Simulation summary

compound, system, method, remark, result
amorphous In-Ga oxide (In:Ga = 2:1), "O atom (bonded to 4 In; 3.28 Å from the defect) at interstitial H (charge -1; as H on metal; nearest metals In at 1.8 Å, In at 2.0 Å, Ga at 2.4 Å, Ga at 3.3 Å and Ga at 3.6 Å)", DFT (r2SCAN), such values missed their lab check; a learned potential made the glass; usually not the lowest form at this charge, ¹⁷O QCC (C_Q) 3.37 MHz; asymmetry parameter η of the electric field gradient tensor 0.20
amorphous In-Zn oxide (In:Zn = 1:1), "O atom (bonded to 3 In and 1 Zn; to 4 In without the defect; 3.08 Å from the defect) at an O vacancy (charge +2; the missing O was bonded to 2 In and 2 Zn; nearest metals Zn at 2.1 Å, In at 2.3 Å, Zn at 2.5 Å, In at 3.0 Å and In at 3.6 Å)", HSE06 on r²SCAN geometries, such values missed their lab check; a learned potential made the glass; includes a lasting rearrangement of the glass, ¹⁷O QCC (C_Q) 3.49 MHz
amorphous gallium zinc oxide with an atomic Ga:Zn ratio of 1:2, "O atom (bonded to 4 Zn; 3.11 Å from the defect) at an O vacancy (charge +2; the missing O was bonded to 2 Ga and 2 Zn; nearest metals Zn at 2.1 Å, Ga at 2.2 Å, Ga at 2.5 Å, Zn at 2.6 Å and Zn at 3.1 Å)", LAK on r²SCAN geometries, such values missed their lab check; a learned potential made the glass; includes a lasting rearrangement of the glass, ¹⁷O QCC (C_Q) 1.82 MHz
amorphous InGaZnO_x (In/Ga/Zn molar ratio 3/2/1), "O atom (bonded to 1 Ga and 3 Zn; 2.71 Å from the defect) at an O vacancy holding one H (charge +1; as H on metal; the missing O was bonded to 1 In, 1 Ga and 2 Zn; nearest metals In at 2.0 Å, Zn at 2.1 Å, Zn at 2.3 Å, Ga at 2.5 Å and In at 3.6 Å)", DFT (r2SCAN), such values missed their lab check; a learned potential made the glass; includes a lasting rearrangement of the glass, ¹⁷O QCC (C_Q) -2.38 MHz; asymmetry parameter η of the electric field gradient tensor 0.72
amorphous gallium zinc oxide with an atomic Ga:Zn ratio of 2:1, "O atom (bonded to 3 Ga; 2.88 Å from the defect) at an O vacancy holding one H (charge -1; as H on metal; the missing O was bonded to 3 Ga; nearest metals Ga at 1.6 Å, Ga at 1.7 Å, Ga at 2.2 Å, Zn at 3.3 Å and Ga at 3.5 Å)", HSE06 on r²SCAN geometries, such values missed their lab check; a learned potential made the glass; metals trap two of the electrons, ¹⁷O QCC (C_Q) 5.58 MHz
amorphous In-Zn oxide (In:Zn = 1:5), "O atom (bonded to 2 In and 2 Zn; 3.89 Å from the defect) at interstitial H (charge -1; as H on metal; nearest metals Zn at 1.7 Å, Zn at 1.7 Å, Zn at 2.1 Å, Zn at 2.6 Å and In at 3.1 Å)", HSE06 on r²SCAN geometries, such values missed their lab check; a learned potential made the glass; usually not the lowest form at this charge, ¹⁷O QCC (C_Q) -3.38 MHz
amorphous indium gallium oxide with an atomic In:Ga ratio of 3:1, "O atom (bonded to 3 In; 2.84 Å from the defect) at an O vacancy holding one H (charge -1; as H on metal; the missing O was bonded to 3 In and 1 Ga; nearest metals In at 2.1 Å, In at 2.2 Å, Ga at 2.5 Å, In at 2.7 Å and In at 3.6 Å)", LAK on r²SCAN geometries, "such values missed their lab check; a learned potential made the glass; it may ionize in a larger cell; metals trap two of the electrons, and in HSE06 such forms are almost never as stable as charge +1", ¹⁷O QCC (C_Q) 4.72 MHz
amorphous InGaZnO_x (In/Ga/Zn molar ratio 5/1/3), "O atom (bonded to 3 In and 1 Zn; to 4 In and 1 Zn without the defect; 3.01 Å from the defect) at an O vacancy (charge 0; the missing O was bonded to 2 In and 2 Zn; nearest metals Zn at 1.5 Å, In at 1.9 Å, In at 2.0 Å, Zn at 2.9 Å and Zn at 3.5 Å)", HSE06 on r²SCAN geometries, such values missed their lab check; a learned potential made the glass; the structure isn't a minimum in HSE06, ¹⁷O QCC (C_Q) 2.99 MHz
amorphous InGaZnO_x (In/Ga/Zn molar ratio 2/3/1), "O atom (of a hydroxyl; neighbours Ga at 1.89 Å (which has 5 O), In at 2.10 Å (6 O), Zn at 2.27 Å (5 O); H at 0.990 Å; 0.99 Å from the defect) at interstitial H (charge +1; as a hydroxyl; nearest metals Ga at 2.4 Å, Ga at 2.5 Å, Ga at 2.6 Å, In at 2.8 Å and Zn at 2.8 Å)", HSE06 on r²SCAN geometries, such values missed their lab check; a learned potential made the glass, ¹⁷O QCC (C_Q) -5.04 MHz; asymmetry parameter η of the electric field gradient tensor 0.67
amorphous In-Ga oxide (In:Ga = 1:5), "O atom (bonded to 1 In and 2 Ga; 3.41 Å from the defect) at interstitial H (charge +1; as a hydroxyl; nearest metals Ga at 2.3 Å, Ga at 2.5 Å, Ga at 2.6 Å, Ga at 3.0 Å and Ga at 3.2 Å)", HSE06 on r²SCAN geometries, such values missed their lab check; a learned potential made the glass, ¹⁷O QCC (C_Q) 4.27 MHz
amorphous InGaZnO_x (In/Ga/Zn molar ratio 4/1/1), "O atom (bonded to 3 In and 1 Zn at 1.99 to 2.23 Å), defect-free, quenched sample 6", r²SCAN with semicore states, such values missed their lab check; a learned potential made the glass, ¹⁷O QCC (C_Q) -2.24 MHz
amorphous InGaZnO_x (In/Ga/Zn molar ratio 1/4/1), "O atom (bonded to 2 Ga and 2 Zn; 2.70 Å from the defect) at interstitial H (charge -1; as H on metal; nearest metals Ga at 1.7 Å, Zn at 1.9 Å, Ga at 2.5 Å, Ga at 2.6 Å and Ga at 3.2 Å)", DFT (r2SCAN), such values missed their lab check; a learned potential made the glass; usually not the lowest form at this charge, ¹⁷O QCC (C_Q) -3.89 MHz; asymmetry parameter η of the electric field gradient tensor 0.76
amorphous indium gallium oxide with an atomic In:Ga ratio of 1:1, "O atom (neighbours Ga at 1.96 Å (which has 4 O), Ga at 2.00 Å (4 O), In at 2.15 Å (5 O), In at 2.23 Å (6 O); 2.98 Å from the defect) at an O vacancy (charge +2; the missing O was bonded to 1 In and 2 Ga; nearest metals In at 2.2 Å, Ga at 2.4 Å, Ga at 2.8 Å, In at 2.9 Å and In at 3.4 Å)", DFT (r2SCAN), such values missed their lab check; a learned potential made the glass; includes a lasting rearrangement of the glass, ¹⁷O QCC (C_Q) 1.71 MHz; asymmetry parameter η of the electric field gradient tensor 0.48
amorphous In-Ga-Zn oxide (In:Ga:Zn = 3:1:2), "O atom (bonded to 3 Ga; 2.86 Å from the defect) at interstitial H (charge -1; as a hydroxyl; nearest metals Ga at 2.3 Å, Zn at 2.6 Å, In at 2.7 Å, Ga at 2.8 Å and In at 2.8 Å)", HSE06 on r²SCAN geometries, "such values missed their lab check; a learned potential made the glass; it may ionize in a larger cell; metals trap two of the electrons, and in HSE06 such forms are almost never as stable as charge +1", ¹⁷O QCC (C_Q) 6.74 MHz
Ga2O3 with an amorphous structure, "O atom (bonded to 2 Ga at 1.77 to 1.79 Å), defect-free, quenched sample 8", r²SCAN with semicore states, such values missed their lab check; a learned potential made the glass, ¹⁷O QCC (C_Q) -5.72 MHz
amorphous InGaZnO_x (In/Ga/Zn molar ratio 1/2/1), "O atom (bonded to 2 Ga and 1 Zn; 3.94 Å from the defect) at an O vacancy holding two H (charge +2; as one H on metal and a hydroxyl; the missing O was bonded to 2 Ga and 1 Zn; nearest metals Ga at 1.6 Å, Zn at 2.7 Å, Ga at 2.8 Å, Ga at 2.8 Å and Ga at 3.1 Å)", DFT (r2SCAN), such values missed their lab check; a learned potential made the glass, ¹⁷O QCC (C_Q) 4.39 MHz; asymmetry parameter η of the electric field gradient tensor 0.71
amorphous InGaZnO_x (In/Ga/Zn molar ratio 1/3/6), "O atom (bonded to 1 In and 2 Zn; 3.69 Å from the defect) at an O vacancy (charge +2; the missing O was bonded to 4 Zn; nearest metals Zn at 2.4 Å, Zn at 2.8 Å, Zn at 3.0 Å, Zn at 3.1 Å and Ga at 3.6 Å)", DFT (r2SCAN), such values missed their lab check; a learned potential made the glass; includes a lasting rearrangement of the glass, ¹⁷O QCC (C_Q) 5.11 MHz; asymmetry parameter η of the electric field gradient tensor 0.09
amorphous InGaZnO_x (In/Ga/Zn molar ratio 10/1/1), "O atom (bonded to 3 In and 1 Zn; 3.17 Å from the defect) at an O vacancy (charge +2; the missing O was bonded to 2 In and 1 Zn; nearest metals Zn at 2.2 Å, In at 2.3 Å, In at 2.9 Å, Ga at 3.0 Å and In at 3.6 Å)", LAK on r²SCAN geometries, such values missed their lab check; a learned potential made the glass, ¹⁷O QCC (C_Q) -3.21 MHz
amorphous InGaZnO_x (In/Ga/Zn molar ratio 3/1/1), "O atom (bonded to 3 In and 1 Zn; 3.18 Å from the defect) at an O vacancy (charge 0; the missing O was bonded to 2 In and 2 Zn; nearest metals Zn at 1.4 Å, Zn at 1.5 Å, In at 2.4 Å, In at 2.6 Å and Zn at 3.6 Å)", LAK on r²SCAN geometries, such values missed their lab check; a learned potential made the glass, ¹⁷O QCC (C_Q) -2.21 MHz
amorphous InGaZnO_x (In/Ga/Zn molar ratio 5/1/6), "O atom (bonded to 2 In and 2 Zn; 3.37 Å from the defect) at an O vacancy with one H 2.0 Å away (charge -1; as H on metal; the missing O was bonded to 1 In, 1 Ga and 1 Zn; the metals nearest to the vacant site are Zn at 1.6 Å, Ga at 1.7 Å, In at 2.3 Å, Zn at 3.4 Å and In at 3.4 Å)", HSE06 on r²SCAN geometries, "such values missed their lab check; a learned potential made the glass; it may ionize in a larger cell; metals trap two of the electrons, and in HSE06 such forms are almost never as stable as charge +1; the sign means little, as η is near 1", ¹⁷O QCC (C_Q) 3.47 MHz
amorphous indium gallium oxide with an atomic In:Ga ratio of 1:2, "O atom (bonded to 2 In and 1 Ga at 1.83 to 2.20 Å), defect-free, quenched sample 3", r²SCAN with semicore states, such values missed their lab check; a learned potential made the glass, ¹⁷O QCC (C_Q) 5.22 MHz
amorphous In-Zn oxide (In:Zn = 1:2), "O atom (bonded to 1 In and 3 Zn; 4.00 Å from the defect) at interstitial H (charge -1; as a hydroxyl; nearest metals In at 2.4 Å, Zn at 2.5 Å, Zn at 2.5 Å, In at 2.6 Å and Zn at 3.4 Å)", HSE06 on r²SCAN geometries, "such values missed their lab check; a learned potential made the glass; it may ionize in a larger cell; metals trap two of the electrons, and in HSE06 such forms are almost never as stable as charge +1", ¹⁷O QCC (C_Q) 2.73 MHz
amorphous In-Ga-Zn oxide (In:Ga:Zn = 2:1:3), "O atom (bonded to 2 In, 1 Ga and 1 Zn; 2.88 Å from the defect) at interstitial H (charge -1; as H on metal; nearest metals Ga at 1.6 Å, In at 2.1 Å, In at 2.9 Å, Zn at 3.4 Å and Ga at 3.7 Å)", LAK on r²SCAN geometries, such values missed their lab check; a learned potential made the glass; usually not the lowest form at this charge; includes a lasting rearrangement of the glass, ¹⁷O QCC (C_Q) -2.34 MHz
amorphous In-Ga-Zn oxide (In:Ga:Zn = 1:3:2), "O atom (bonded to 1 In and 2 Ga; 3.86 Å from the defect) at interstitial H (charge -1; as H on metal; nearest metals Ga at 1.8 Å, In at 1.9 Å, Ga at 3.1 Å, Ga at 3.3 Å and Ga at 3.3 Å)", LAK on r²SCAN geometries, such values missed their lab check; a learned potential made the glass; usually not the lowest form at this charge; includes a lasting rearrangement of the glass, ¹⁷O QCC (C_Q) 4.74 MHz